First-principles data

clean NiSi(010) surface (indexed in Pnma with b as the shortest axis), C atom (bonded to 3 H and C; 3.6 Å above the adsorbate-free surface's top heavy atom) of intact adsorbed AlEt3, surface concentration Γ = 0.89 nm⁻²
functional: RPBE ΔSCF on r2SCAN+rVV10 geometries
remark: its lab check passed, but had no case like this; the thin slab distorts; the surface is metastable, as it has a lower form; at best metastable, as a reacted form is lower
core-level C 1s binding energy (from the Fermi level, calibrated to one measured line): 284.24 eV

bare NiAl(110), C atom (in C6H18N3Si; bonded to 3 H and N; one of 6 alike) of reacted SiH(NMe2)3 (split into C6H18N3Si (on Al and Ni) and H (on Ni)), coverage 1.08 per nm²
functional: PBEsol ΔSCF on r2SCAN+rVV10 geometries
remark: its lab check passed, but had no case like this; other products may be lower; the hole is probably overscreened in this small cell
core-level C 1s binding energy (from the Fermi level, calibrated to one measured line): 285.79 eV

hydroxylated monoclinic HfO2 (-111) facet with 2.3 terminal OH and 2.3 μ-OH groups per nm², C atom (bonded to H and 2 C; one of 3 alike) of intact adsorbed MgCp2, surface concentration Γ = 0.76 nm⁻²
functional: HSE06 ΔSCF on r2SCAN+rVV10 geometries
remark: its lab check passed, but had no case like this; partly dissociated, with a bond stretched by over 18%
core-level C 1s binding energy (from the vacuum level of the adsorbate-free surface, calibrated to one measured line): 288.31 eV

uncovered (111) face of rhodium, C atom (bonded to 2 H, and to 3 Rh of the surface) of intact adsorbed CH2, surface concentration Γ = 1.01 nm⁻²
functional: RPBE ΔSCF on r2SCAN+rVV10 geometries
remark: at best metastable, as a reacted form is lower
core-level C 1s binding energy (from the Fermi level, calibrated to one measured line): 283.74 eV

uncovered (111) face of iridium, C atom (bonded to 3 H and Si; one of 3 alike) of intact adsorbed SiMe3Cl, surface concentration Γ = 0.98 nm⁻²
functional: RPBE ΔSCF on r2SCAN+rVV10 geometries
remark: its lab check passed, but had no case like this; at best metastable, as a reacted form is lower
core-level C 1s binding energy (from the Fermi level, calibrated to one measured line): 283.96 eV

gaseous isobutane, C atom (bonded to 3 H and C; one of 3 alike), molecule in vacuo
functional: PBEsol ΔSCF on r2SCAN+rVV10 geometries
core-level C 1s binding energy (from the vacuum level, calibrated to one measured line): 290.42 eV
core-level C 1s binding-energy shift (relative to C bonded to 4 H in gaseous CH4): -0.42 eV

α-cristobalite SiO2(101) with 4.9 single silanols per nm², C atom (in C9H24N3Zr; bonded to 3 H and N; 3.9 Å above the adsorbate-free surface's top heavy atom; one of 2 alike) of the adsorbed product of the step O-H* + Zr(NEtMe)4 → O-Zr(NEtMe)3* + HNEtMe, coverage 0.61 per nm²
functional: PBEsol ΔSCF on r2SCAN+rVV10 geometries
remark: its lab check passed, but had no case like this; the product may have lower forms
core-level C 1s binding energy (from the vacuum level of the adsorbate-free surface, calibrated to one measured line): 290.64 eV

(2×1)-reconstructed Si(100) surface with each dimer atom capped by one F, C atom (in C2H6Al; bonded to 3 H and Al; one of 2 alike) of reacted AlMe3 (split into C2H6AlF (with F from the slab, on F) and CH3 (on Si)), surface concentration Γ = 0.85 nm⁻²
functional: PBEsol ΔSCF on r2SCAN+rVV10 geometries
remark: its lab check passed, but had no case like this; other products may be lower
core-level C 1s binding energy (from the vacuum level of the adsorbate-free surface, calibrated to one measured line): 288.97 eV

β-Si3N4 (0001) with surface densities of 6.0 nm⁻² for NH2 and 6.0 nm⁻² for NH, C atom (in C4H13N2Si; bonded to 3 H and N; one of 4 alike) of the adsorbed product of the step N-H* + SiH(NMe2)3 → N-SiH(NMe2)2* + HNMe2, surface concentration Γ = 0.67 nm⁻²
functional: PBEsol ΔSCF on r2SCAN+rVV10 geometries
remark: its lab check passed, but had no case like this; the product may have lower forms
core-level C 1s binding energy (from the vacuum level of the adsorbate-free surface, calibrated to one measured line): 290.19 eV

gaseous trimethoxy(propyl)silane (Si(nPr)(OMe)3), C atom (bonded to 3 H and C), molecule in vacuo
functional: PBEsol ΔSCF on r2SCAN+rVV10 geometries
core-level C 1s binding energy (from the vacuum level, calibrated to one measured line): 290.46 eV
core-level C 1s binding-energy shift (relative to C bonded to 4 H in gaseous CH4): -0.38 eV

bare (001) surface of C54-TiSi2, C atom (bonded to H and 2 C) of intact adsorbed acetylacetone (enol), surface concentration Γ = 0.64 nm⁻²
functional: PBEsol ΔSCF on r2SCAN+rVV10 geometries
remark: its lab check passed, but had no case like this; the thin slab distorts; the surface is metastable, as it has a lower form
core-level C 1s binding energy (from the Fermi level, calibrated to one measured line): 284.29 eV

O(2×2)/Ru(0001) surface with hcp-site O at 1/4 ML coverage, C atom (bonded to O and Ru, and to 3 Ru of the surface; one of 3 alike) of intact adsorbed tricarbonyl(2,3-dimethylbutadiene)ruthenium, surface concentration Γ = 0.99 nm⁻²
functional: PBEsol ΔSCF on r2SCAN+rVV10 geometries
remark: its lab check passed, but had no case like this; at best metastable, as a reacted form is lower
core-level C 1s binding energy (from the Fermi level, calibrated to one measured line): 285.65 eV

hydroxylated monoclinic ZrO2(-111) surface (4.5 bridging OH/nm²), C atom (in C2H5S; bonded to 2 H, C and S) of the adsorbed product of the step OH* + EtSH → SEt* + H2O, surface concentration Γ = 0.75 nm⁻²
functional: PBEsol ΔSCF on r2SCAN+rVV10 geometries
remark: its lab check passed, but had no case like this; the product may have lower forms
core-level C 1s binding energy (from the vacuum level of the adsorbate-free surface, calibrated to one measured line): 289.37 eV

gaseous pentamethoxotantalum (Ta(OMe)5), C atom (bonded to 3 H and O; one of 5 alike), molecule in vacuo
functional: PBEsol ΔSCF on r2SCAN+rVV10 geometries
remark: its lab check passed, but lacked some of these elements
core-level C 1s binding energy (from the vacuum level, calibrated to one measured line): 291.76 eV
core-level C 1s binding-energy shift (relative to C bonded to 4 H in gaseous CH4): 0.92 eV

gaseous imidazole, C atom (bonded to H, C and N; the higher in binding energy of 2 such), molecule in vacuo
functional: RPBE ΔSCF on r2SCAN+rVV10 geometries
core-level C 1s binding energy (from the vacuum level, calibrated to one measured line): 291.18 eV
core-level C 1s binding-energy shift (relative to C bonded to 4 H in gaseous CH4): 0.34 eV

clean (10-10)-oriented AlN surface, C atom (bonded to H and 2 C, and to Al of the surface) of intact adsorbed MgCp2, surface concentration Γ = 1.08 nm⁻²
functional: HSE06 ΔSCF on r2SCAN+rVV10 geometries
remark: its lab check passed, but had no case like this; partly dissociated, with a bond stretched by over 18%
core-level C 1s binding energy (from the vacuum level of the adsorbate-free surface, calibrated to one measured line): 289.67 eV

0.5 ML O(3-fold hollow)/Mo(110)-(2×1), C atom (bonded to H and 2 C, and to 2 Mo of the surface) of intact adsorbed MgCp2, surface concentration Γ = 0.89 nm⁻²
functional: PBEsol ΔSCF on r2SCAN+rVV10 geometries
remark: its lab check passed, but had no case like this; partly dissociated, with a bond stretched by over 18%
core-level C 1s binding energy (from the Fermi level, calibrated to one measured line): 284.23 eV

clean (100)-oriented MgO surface, C atom (bonded to 3 H and Al, and to Mg of the surface) of intact adsorbed AlMe3, surface concentration Γ = 0.71 nm⁻²
functional: r2SCAN ΔSCF on r2SCAN+rVV10 geometries
remark: its lab check passed, but had no case like this
core-level C 1s binding energy (from the vacuum level of the adsorbate-free surface, calibrated to one measured line): 287.76 eV

uncovered (110) face of tungsten, C atom (in C2H5; bonded to 2 H and C, and to 3 W of the surface) of reacted EtI (split into C2H5 (on W) and I (on W)), surface concentration Γ = 0.88 nm⁻²
functional: RPBE ΔSCF on r2SCAN+rVV10 geometries
remark: its lab check passed, but had no case like this; other products may be lower
core-level C 1s binding energy (from the Fermi level, calibrated to one measured line): 284.99 eV

gaseous diisopropylzinc (Zn(iPr)2), C atom (bonded to H, 2 C and Zn; one of 2 alike), molecule in vacuo
functional: HSE06 ΔSCF on r2SCAN+rVV10 geometries
remark: its lab check passed, but lacked some of these elements
core-level C 1s binding energy (from the vacuum level, calibrated to one measured line): 289.45 eV
core-level C 1s binding-energy shift (relative to C bonded to 4 H in gaseous CH4): -1.39 eV

gaseous 1-methylcyclopentadiene (MeCpH), C atom (bonded to 2 H and 2 C), molecule in vacuo
functional: RPBE ΔSCF on r2SCAN+rVV10 geometries
core-level C 1s binding energy (from the vacuum level, calibrated to one measured line): 290.68 eV
core-level C 1s binding-energy shift (relative to C bonded to 4 H in gaseous CH4): -0.16 eV

uncovered (0001) face of cobalt, C atom (in C5H5Mg; bonded to H, 2 C and Mg; one of 5 alike) of reacted MgCp2 (split into C5H5Mg (on Co) and C5H5 (on Co)), surface concentration Γ = 1.19 nm⁻²
functional: PBEsol ΔSCF on r2SCAN+rVV10 geometries
remark: its lab check passed, but had no case like this; other products may be lower; the hole is probably overscreened in this small cell; a charge-transfer final state, so the main line may lie higher
core-level C 1s binding energy (from the Fermi level, calibrated to one measured line): 284.57 eV

clean (100)-oriented TiN surface, C atom (bonded to 3 H and N; one of 2 alike) of intact adsorbed 1,3-dimethylimidazol-2-ylidene, surface concentration Γ = 0.86 nm⁻²
functional: PBEsol ΔSCF on r2SCAN+rVV10 geometries
remark: its lab check passed, but had no case like this; the hole is probably overscreened in this small cell
core-level C 1s binding energy (from the Fermi level, calibrated to one measured line): 287.46 eV

a-Al2O3 (7.2 OH/nm²), C atom (bonded to 2 H, and to O and Al of the surface) of intact adsorbed CH2, surface concentration Γ = 0.90 nm⁻²
functional: r2SCAN ΔSCF on r2SCAN+rVV10 geometries
remark: one small patch, and a learned potential made the glass; the surface is metastable, as it has a lower form; at best metastable, as a reacted form is lower; a bond of the surface opens
core-level C 1s binding energy (from the vacuum level of the adsorbate-free surface, calibrated to one measured line): 290.37 eV